{"formula": "near-interface oxygen vacancy in a-Al₂O₃/a-InGaZn₄O₇", "case": "0.2 Å into the amorphous InGaZn4O7 from interface 2, total charge 0, reaction: the O vacancy + H2 → 2 H on its cations", "xc": "r²SCAN + transition-state theory with a kT/h prefactor", "remark": "one path at one site in one model; not checked against measurements", "log10 of the zero-point-corrected forward rate per second (at 125 °C)": 3.0, "log10 of the zero-point-corrected forward rate per second (at 400 °C)": 7.3, "log10 of the zero-point-corrected reverse rate per second (at 125 °C)": 0.2, "log10 of the zero-point-corrected reverse rate per second (at 400 °C)": 5.6}
{"formula": "surface reaction CH₃C(C)CHCC_ads → CH₃C(C)CHC_ads + C_ads over Ru(0001)", "xc": "optB88-vdW//rev-vdW-DF2", "remark": "not checked against measurements", "reaction energy (each species adsorbed separately) [eV]": -0.58}
{"formula": "(50-51) twin in WC-type MoP", "xc": "RPBE", "remark": "not checked against measurements; a lower structure may exist; may depend on the cell's size", "work of separation [J/m²]": 2.59}
{"formula": "reaction of [Ni(H₂O)₆]²⁺ with CH₃O₃S⁻ in water to give [Ni(CH₃O₃S)(H₂O)₅]⁺ and H₂O", "case": "ligand, in any protonation state: methanesulfonate", "xc": "LC-ωPBE-D3(BJ)/SMD//B3LYP-D4 with no outer waters", "remark": "the same calculation in ωB97M-V/SMD missed its lab check; the method's mean absolute error on like measurements is 8.8 log units", "log10 of the binding constant at 25 °C": 3.1}
{"formula": "gaseous NH2Cl", "case": "name: chloroamine", "xc": "ωB97M-V without VV10//ωB97X-D3(BJ)", "dipole moment [D]": 1.93, "mean static electronic polarizability [Å³]": 4.01}
{"formula": "lone Mo adatom on W-terminated WC(0001) with nothing else adsorbed", "xc": "rev-vdW-DF2", "remark": "the same calculation in r2SCAN+rVV10 missed its lab check on barriers", "hopping diffusion barrier in the easiest direction [eV]": 0.467}
{"formula": "rutile-structured TiO₂ with Ti-site co-substitution of 1 Y and 1 Ta per 16-f.u. supercell", "case": "stress-free monoclinic cell (Cm), most stable ordering examined, axes of the rutile prototype with a ≤ b, constant-strain values for one domain at 0 K", "xc": "DFT (LDA)", "remark": "the same calculation in r2SCAN+rVV10 missed its lab check; the rutile cell can't hold a distortion that may lower it; a very soft mode makes the permittivity uncertain along one axis; functionals disagree on how polar it is; the cell is polar, so this may be a frozen ferroelectric's response; undoped rutile TiO2 comes out much too soft", "mean static permittivity": 680, "static permittivity along a": 429, "static permittivity along b": 429, "static permittivity along c": 1170}
{"formula": "gaseous phosphoryl chloride (POCl3)", "case": "Cl atom (bonded to P; one of 3 alike), in the isolated-molecule limit", "xc": "r²SCAN on r²SCAN+rVV10 geometries", "Bader charge of Cl (ground state) [e]": -0.57, "Bader charge of Cl (with the core hole, counting its charge) [e]": 0.12}
{"formula": "gaseous GaMe(OiPr)⁻", "case": "singlet, anion of: isopropoxo(methyl)gallium", "xc": "ωB97X-D3(BJ)", "zero-point energy [eV]": 3.570}
{"formula": "gas-phase reaction Hf(NMe2)3(OMe) → Hf(NMe2)3 + OMe", "xc": "a collision-limit estimate on PBE0-D3(BJ)", "remark": "not checked against measurements", "log10 of an upper bound on the high-pressure rate constant in s⁻¹ (200 °C)": -34.5, "log10 of an upper bound on the high-pressure rate constant in s⁻¹ (300 °C)": -25.2, "log10 of an upper bound on the high-pressure rate constant in s⁻¹ (400 °C)": -18.7}
{"formula": "gaseous Si(NCO)4⁻", "case": "doublet, anion of: tetrakis(isocyanato)silane", "xc": "ωB97X-D3(BJ)", "shortest Si-N distance (center to ligand) [Å]": 1.640, "longest Si-N distance (center to ligand) [Å]": 1.731, "smallest N-Si-N angle [degrees]": 102, "largest N-Si-N angle [degrees]": 119}
{"formula": "Pca2₁ Hf₀.₅Zr₀.₅O₂ with Gd on 12.5% and Nb on 12.5% of the cation sites", "case": "stress-free, one Hf₁₂Zr₁₂Gd₄Nb₄O₆₄ SQS, homogeneous ferroelectric reversal, oxygen shifting across the cation planes via the Pbcm phase", "xc": "DFT-r2SCAN", "remark": "the same calculation in r2SCAN+rVV10 missed its lab check; real films switch at far lower fields", "intrinsic coercive field from the path's steepest slope (forward) [MV/cm]": 14.7, "intrinsic coercive field from the path's steepest slope (backward) [MV/cm]": 14.9}
{"formula": "reaction Rh(C2H4)2Cp(g) + 18 HCOOH(g) → Rh(s) + 27 CO(g) + 31/2 H2(g) + 9 H2O(g)", "xc": "ωB97M(2) with measured sublimation enthalpies", "remark": "the same calculation in ωB97M-V missed its lab check", "reaction enthalpy at 298 K [eV]": 15.55}
{"formula": "3C-SiC (F-43m) with Ga on 6.25% of the Si sites (3.0×10²¹ cm⁻³)", "case": "periodic array of neutral dopants, at the undoped r2SCAN lattice", "xc": "DFT-r2SCAN", "remark": "not checked against measurements", "change from spin-orbit coupling in the Fermi level's depth in the band (undoped host with as many holes in rigid bands) [eV]": 0.005}
{"formula": "bare Ir(111)", "case": "surface Ir atom (bonded to H and 9 Ir, and to 2 B of the adsorbate; 0.2 Å above the adsorbate-free surface's top heavy atom) beside reacted B2H6 (split into B2H3 (on Ir) and 3 × H (on Ir)), coverage 0.98 per nm²", "xc": "r²SCAN+rVV10", "remark": "other products may be lower", "bond length Ir-H [Å]": 1.84, "shortest bond length Ir-Ir [Å]": 2.71, "longest bond length Ir-Ir [Å]": 2.81, "shortest bond length Ir-B (to the adsorbate) [Å]": 2.14, "longest bond length Ir-B (to the adsorbate) [Å]": 2.15}
{"formula": "a-In–Ga–Zn–O with cation ratio In:Ga:Zn = 3:1:2", "case": "O atom (bonded to 3 In and 1 Zn; 3.80 Å from the defect) at interstitial H (charge +1; as a hydroxyl; nearest metals In at 2.4 Å, In at 2.6 Å, In at 2.8 Å, In at 2.9 Å and In at 3.4 Å)", "xc": "DFT-r2SCAN", "remark": "such values missed their lab check; a learned potential made the glass", "quadrupole coupling C_Q of ¹⁷O [MHz]": 4.20, "field-gradient asymmetry η": 0.34}
{"formula": "CsCl-type LaIn", "sg": "Pm-3m, No. 221", "xc": "r²SCAN + Boltzmann transport with electron-phonon scattering", "remark": "this method missed its lab check; the lattice has imaginary phonons at 295 K in one or more functionals", "phonon-limited resistivity at 295 K [μΩ cm]": 50.4, "electron mean free path at 295 K, as ρλ over the phonon-limited resistivity [nm]": 6.40}
{"formula": "bare C54-TiSi2(001)", "case": "surface Ti atom (bonded to 8 Si, and to O of the adsorbate; level with the adsorbate-free surface's top heavy atom; one of 2 alike) beside intact adsorbed EtCOOH, coverage 0.64 per nm²", "xc": "PBEsol ΔSCF on r²SCAN+rVV10 geometries", "remark": "its lab check passed, but had no case like this; the thin slab distorts; the surface is metastable, as it has a lower form; a bond of the surface opens", "core-level Ti 2p3/2 binding-energy shift (relative to the substrate's own line) [eV]": 0.52}
{"formula": "aqueous conversion of [Ni(NH3)3(OH)(H2O)2]⁺ (octahedral, triplet) to [Ni(NH3)3(OH)(H2O)]⁺ (square pyramidal, triplet)", "case": "liquid water as the balancing species", "xc": "r²SCAN-D4/SMD//B3LYP-D4 with no outer waters", "remark": "not checked against measurements", "standard Gibbs energy change at 25 °C [kJ/mol]": 5.9}
{"formula": "a-SiO₂ with a surface OH coverage of 4.1 per nm²", "case": "tetrakis(dimethylamido)zirconium adsorbed on a full inhibitor layer of bis(dimethylamino)dimethylsilane (bound by SiMe2(NMe2)2 + H* → SiC4H12N* + C2H7N; 2.1 per nm²), less one molecule per cell,, 1.45 nm² of surface per supercell", "xc": "optB88-vdW//r²SCAN+rVV10", "remark": "not checked against measurements; one patch of a glass that a learned potential made; the reference layer relaxed to a lower form; the slab has a lower form", "molecular adsorption energy (negative if bound) [eV]": -1.14}
{"formula": "AlMe3 adsorbed on fluorinated bixbyite Y2O3(111), with 3.1 bridging F per nm²", "case": "coverage 0.52 per nm², intact", "xc": "HSE06-D3//r²SCAN+rVV10", "remark": "not checked against measurements; counts from the monomer, though the vapour can be largely dimers", "adsorption energy (negative if bound) [eV]": -2.71}
{"formula": "phosphosilicate glass (P/Si molar ratio 0.125, simulated as Si₃₂P₄O₇₄)", "case": "reaction Si-O + NH3 → Si-NH2 + H-O of one molecule with one Si-O bond, at one 1.65 Å bond selected for a low transition-state energy, attacked Si coordinated by 4 O, leaving O by 1 P and 1 Si, Si–O–P angle 153°", "xc": "PBE0-D3(BJ) on r²SCAN+rVV10 geometries", "remark": "barely checked against measurements; the glass is a bond-switching model; probably about 0.2 eV too low, to judge by coupled cluster on molecules; the highest of 2 saddles", "transition-state energy (relative to the free gas and the empty glass) [eV]": 0.43, "activation barrier (from the molecule's lowest state beside the bond) [eV]": 1.02}
{"formula": "amorphous In-Ga-Zn oxide (In:Ga:Zn = 1:3:6)", "case": "O atom (bonded to 3 Ga at 1.87 to 1.93 Å), defect-free, quenched sample 2", "xc": "HSE06 on r²SCAN geometries", "remark": "such values missed their lab check; a learned potential made the glass", "quadrupole coupling C_Q of ¹⁷O [MHz]": 5.38}
{"formula": "adsorbed NO on CoSi(100) (mixed Co/Si termination, 15.4 Si/nm² preadsorbed)", "case": "slab area 1.17 × 10⁻¹⁴ cm² per cell", "xc": "r²SCAN+rVV10//rev-vdW-DF2", "remark": "the same calculation in rev-vdW-DF2 missed its lab check on clean surfaces; the surface itself rearranges; the slab's lower magnetic state isn't used", "adsorption energy (negative if bound) [eV]": -3.03, "change in adsorption energy from the clean surface (positive if weaker) [eV]": -0.49}
{"formula": "zinc-blende InP", "sg": "F-43m", "case": "Au on In's site, net spin 3 μB at charge +1 and 2 μB at charge 0", "xc": "DFT-HSE06", "remark": "the spin is unsure; such energies were too low in their lab check", "vertical emission energy if radiative (electron capture at charge +1) [eV]": 1.15, "vertical photoionization energy (hole release from charge +1) [eV]": 0.20}
{"formula": "amorphous ternary oxide containing gallium and zinc in a mole ratio of 1 to 1", "case": "Ga atom (with a share of the trapped electrons; neighbours O at 1.82, 1.90 and 1.90 Å; nearest metal Ga at 2.36 Å; 1.72 Å from the defect) at an O vacancy (charge 0; the missing O was bonded to 3 Ga; nearest metals Ga at 1.5 Å, Ga at 1.7 Å, Ga at 2.7 Å, Zn at 3.1 Å and Zn at 3.2 Å)", "xc": "HSE06 on r²SCAN geometries", "remark": "such values missed their lab check; a learned potential made the glass", "quadrupole coupling C_Q of ⁷¹Ga [MHz]": -19.2, "field-gradient asymmetry η": 0.03}
{"formula": "glassy InGaZnO₄", "case": "Ga atom (neighbours O at 1.78, 1.85 and 1.87 Å; H at 1.63 Å; nearest metal Zn at 2.87 Å; 1.63 Å from the defect) at an O vacancy holding one H (charge +1; as H on metal; the missing O was bonded to 2 In, 1 Ga and 1 Zn; nearest metals Ga at 1.7 Å, In at 2.4 Å, Zn at 2.6 Å, In at 2.8 Å and Zn at 3.2 Å)", "xc": "HSE06 ΔSCF on r²SCAN geometries", "remark": "not checked against measurements; a learned potential made the glass; without the cell's charged background, about 0.2 eV higher per unit of positive charge", "core-level Ga 2p binding-energy shift (relative to its element's mean in the defect-free film) [eV]": 0.18}
{"formula": "alpha-Al2O3", "sg": "R-3c", "case": "P on Al's site, charge -2, atom: Al with 6 O at 1.82 to 2.35 Å, 2.5 Å from the defect", "xc": "PBEsol ΔSCF on r²SCAN geometries", "remark": "such values missed their lab check, which had only other elements", "core-level Al 2p binding-energy shift (relative to the perfect crystal) [eV]": -0.81}
{"formula": "amorphous ternary oxide containing gallium and zinc in a mole ratio of 2 to 1", "case": "Ga atom (bonded to 4 O; 3.27 Å from the defect) at an O vacancy (charge +2; the missing O was bonded to 3 Ga; nearest metals Ga at 2.2 Å, Ga at 2.2 Å, Ga at 2.8 Å, Ga at 3.3 Å and Zn at 3.4 Å)", "xc": "DFT-r2SCAN", "remark": "not checked against measurements; a learned potential made the glass; includes a lasting rearrangement of the glass; without the cell's charged background, about 0.2 eV higher per unit of positive charge; with the core hole its sign may differ", "initial-state Ga 1s binding-energy shift (relative to its element's mean in the defect-free film) [eV]": 0.27, "initial-state Ga 1s binding-energy shift (relative to the same atom without the defect) [eV]": 0.11}
{"formula": "clean RuAl(110) surface", "case": "surface Ru atom (bonded to H, 6 Al and 4 Ru; level with the adsorbate-free surface's top heavy atom; one of 4 alike) beside reacted Si2H6 (split into 2 × SiH (on Ru) and 4 × H (on Ru)), surface coverage 1.00 nm⁻²", "xc": "PBEsol ΔSCF on r²SCAN+rVV10 geometries", "remark": "its lab check passed, but had no case like this; its calibration, in a metal, may not carry over; other products may be lower", "core-level Ru 3d5/2 binding energy (from the Fermi level, calibrated to one measured line) [eV]": 278.64}
{"formula": "(01-12) face of α-AlF₃ after addition of one AlF₃ formula unit", "case": "ligand transfer F* + SiBr4 → Br* + SiFBr3, which hands Br to the added Al atom (originally bonded to 5 F), periodic surface cell, 1.92 nm² in area", "xc": "ωB97M-V//r²SCAN+rVV10", "remark": "not checked against measurements", "adsorption energy before reaction (negative if bound) [eV]": -0.72, "reaction energy (from the separated reactants to the adsorbed products, before desorption) [eV]": -0.49, "reaction energy (from the separated reactants to the separated products, in the surface's lowest form found) [eV]": -0.22}
{"formula": "Al₂SiO₅ with an amorphous structure", "case": "one He atom, at the saddle point of the bottleneck found in one amorphous cell, encircled by 3 Al, 3 Si and 6 O atoms, centered 1.84 Å from the closest unperturbed network atom, He and O making the closest contact at 2.15 Å", "xc": "r²SCAN+rVV10", "remark": "a learned potential made the glass", "Bader charge of He [e]": -0.03, "largest displacement of an atom of the glass [Å]": 0.32, "strain energy of the glass [eV]": 0.23}